At the LAK on r²SCAN geometries level, an O atom (bonded to 2 Ga and 1 Zn; 2.57 Å from the defect) at an O vacancy with one H 3.9 Å away (charge -1; as H on metal; the missing O was bonded to 1 In, 2 Ga and 1 Zn; the metals nearest to the vacant site are Zn at 1.5 Å, Ga at 1.8 Å, Ga at 2.1 Å, Zn at 2.6 Å and In at 3.6 Å) in amorphous In-Ga-Zn oxide (In:Ga:Zn = 2:3:1) (remark: such values missed their lab check; a learned potential made the glass; metals trap two of the electrons, and in HSE06 such forms are almost never as stable as charge +1; the sign means little, as η is near 1) shows a C_Q (e²qQ/h) of ¹⁷O of 2.99 MHz.
According to LAK on r²SCAN geometries, an O atom (bonded to 3 In and 1 Ga; 3.37 Å from the defect) at an O vacancy (charge +2; the missing O was bonded to 3 In; nearest metals In at 2.2 Å, In at 2.3 Å, In at 2.5 Å, In at 3.4 Å and In at 3.4 Å) in amorphous oxide of In and Ga in the atomic ratio 2:1 (remark: such values missed their lab check; a learned potential made the glass) has a C_Q (e²qQ/h) of ¹⁷O of -3.42 MHz.
At the HSE06 on r²SCAN geometries level, an O atom (bonded to 4 In; 3.32 Å from the defect) at an O vacancy with one H 4.0 Å away (charge -1; as H on metal; the missing O was bonded to 2 In and 2 Zn; the metals nearest to the vacant site are Ga at 1.6 Å, In at 1.6 Å, Zn at 2.1 Å, Ga at 3.2 Å and Zn at 3.4 Å) in amorphous In-Ga-Zn-O (In:Ga:Zn = 3:1:1) (remark: such values missed their lab check; a learned potential made the glass; it may ionize in a larger cell; metals trap two of the electrons, and in HSE06 such forms are almost never as stable as charge +1) shows a C_Q (e²qQ/h) of ¹⁷O of -2.26 MHz.
According to HSE06 on r²SCAN geometries, an O atom (bonded to 1 In, 1 Ga and 2 Zn; 3.31 Å from the defect) at an O vacancy holding two H (charge +2; as one H on metal and a hydroxyl; the missing O was bonded to 1 In and 2 Zn; nearest metals Zn at 1.9 Å, Zn at 2.0 Å, In at 2.1 Å, In at 3.3 Å and Ga at 3.4 Å) in amorphous In-Ga-Zn-O (In:Ga:Zn = 3:1:2) (remark: such values missed their lab check; a learned potential made the glass) has a C_Q (e²qQ/h) of ¹⁷O of 1.75 MHz.
According to HSE06 on r²SCAN geometries, an O atom (bonded to 4 In; 2.68 Å from the defect) at interstitial H (charge -1; as H on metal; nearest metals In at 1.8 Å, In at 2.1 Å, In at 2.3 Å, In at 2.8 Å and In at 3.5 Å) in amorphous In-Ga oxide (In:Ga = 3:1) (remark: such values missed their lab check; a learned potential made the glass; usually not the lowest form at this charge) has a C_Q (e²qQ/h) of ¹⁷O of 0.64 MHz.
At the LAK on r²SCAN geometries level, an O atom (bonded to 1 Ga and 2 Zn; 3.33 Å from the defect) at interstitial H (charge +1; as a hydroxyl; nearest metals Zn at 2.4 Å, Zn at 2.6 Å, Zn at 2.8 Å, Ga at 2.9 Å and In at 3.0 Å) in amorphous In-Ga-Zn-O (In:Ga:Zn = 1:1:2) (remark: such values missed their lab check; a learned potential made the glass; includes a lasting rearrangement of the glass) shows a C_Q (e²qQ/h) of ¹⁷O of 4.53 MHz.
According to HSE06 on r²SCAN geometries, an O atom (bonded to 2 Ga and 1 Zn at 1.83 to 1.93 Å) (the lower in coupling of 2 such) in amorphous oxide of Ga and Zn in the atomic ratio 1:2 (defect-free, quenched sample 3) (remark: such values missed their lab check; a learned potential made the glass) has a C_Q (e²qQ/h) of ¹⁷O of 4.90 MHz.
According to HSE06 on r²SCAN geometries, an O atom (bonded to 3 In; 2.72 Å from the defect) at an O vacancy (charge 0; the missing O was bonded to 3 In and 1 Zn; nearest metals In at 2.1 Å, Zn at 2.1 Å, In at 2.1 Å, In at 2.4 Å and In at 3.8 Å) in amorphous oxide of In and Zn in the atomic ratio 5:1 (remark: such values missed their lab check; a learned potential made the glass; it may ionize in a larger cell; the sign means little, as η is near 1) has a C_Q (e²qQ/h) of ¹⁷O of -1.49 MHz.
At the LAK on r²SCAN geometries level, an O atom (bonded to 2 Ga and 1 Zn; 3.07 Å from the defect) at interstitial H (charge +1; as a hydroxyl; nearest metals Ga at 2.3 Å, Ga at 2.4 Å, Ga at 2.6 Å, Zn at 2.6 Å and Zn at 3.0 Å) in amorphous oxide of Ga and Zn in the atomic ratio 2:1 (remark: such values missed their lab check; a learned potential made the glass) shows a C_Q (e²qQ/h) of ¹⁷O of 4.98 MHz.
According to r2SCAN, an O atom (bonded to 3 Ga; 2.74 Å from the defect) at interstitial H (charge -1; as H on metal; nearest metals Ga at 1.5 Å, Ga at 2.6 Å, Ga at 2.9 Å, In at 2.9 Å and Ga at 3.0 Å) in amorphous oxide of In and Ga in the atomic ratio 1:1 (remark: such values missed their lab check; a learned potential made the glass; usually not the lowest form at this charge; includes a lasting rearrangement of the glass) has a C_Q (e²qQ/h) of ¹⁷O of 4.43 MHz and an EFG tensor asymmetry of 0.28.
According to r2SCAN, an O atom (bonded to 1 In and 2 Ga at 1.85 to 2.00 Å) in amorphous In-Ga-Zn-O (In:Ga:Zn = 1:4:1) (defect-free, quenched sample 3) (remark: such values missed their lab check; a learned potential made the glass) has a C_Q (e²qQ/h) of ¹⁷O of 5.69 MHz and an EFG tensor asymmetry of 0.11.
At the HSE06 on r²SCAN geometries level, an O atom (bonded to 3 In and 1 Ga at 1.92 to 2.24 Å) in amorphous In-Ga-Zn-O (In:Ga:Zn = 3:2:1) (defect-free, quenched sample 5) (remark: such values missed their lab check; a learned potential made the glass) shows a C_Q (e²qQ/h) of ¹⁷O of -1.56 MHz.
At the r2SCAN level, an O atom (bonded to 3 In and 1 Zn at 2.08 to 2.30 Å) in amorphous In-Ga-Zn-O (In:Ga:Zn = 5:1:6) (defect-free, quenched sample 5) (remark: such values missed their lab check; a learned potential made the glass) shows a C_Q (e²qQ/h) of ¹⁷O of 4.28 MHz and an EFG tensor asymmetry of 0.19.
According to LAK on r²SCAN geometries, an O atom (bonded to 2 In and 2 Ga; 2.60 Å from the defect) at an O vacancy (charge 0; the missing O was bonded to 3 In and 1 Ga; nearest metals In at 1.7 Å, Ga at 2.1 Å, In at 2.3 Å, In at 2.4 Å and Ga at 3.0 Å) in amorphous oxide of In and Ga in the atomic ratio 1:2 (remark: such values missed their lab check; a learned potential made the glass; the sign means little, as η is near 1) has a C_Q (e²qQ/h) of ¹⁷O of -2.02 MHz.
At the HSE06 on r²SCAN geometries level, an O atom (of a hydroxyl; neighbours In at 2.23 Å (which has 6 O), In at 2.38 Å (5 O), In at 2.59 Å (5 O); H at 0.986 Å; 0.99 Å from the defect) at interstitial H (charge -1; as a hydroxyl; nearest metals In at 2.5 Å, In at 2.6 Å, In at 2.8 Å, In at 2.9 Å and In at 3.0 Å) in amorphous In2O3 (remark: such values missed their lab check; a learned potential made the glass; it may ionize in a larger cell; metals trap two of the electrons, and in HSE06 such forms are almost never as stable as charge +1; includes a lasting rearrangement of the glass) shows a C_Q (e²qQ/h) of ¹⁷O of -5.11 MHz and an EFG tensor asymmetry of 0.48.
At the LAK on r²SCAN geometries level, an O atom (bonded to 3 Ga; 3.32 Å from the defect) at interstitial H (charge +1; as a hydroxyl; nearest metals Ga at 2.4 Å, Ga at 2.5 Å, Ga at 2.7 Å, Ga at 3.0 Å and Ga at 3.5 Å) in amorphous Ga2O3 (remark: such values missed their lab check; a learned potential made the glass; includes a lasting rearrangement of the glass) shows a C_Q (e²qQ/h) of ¹⁷O of 4.63 MHz.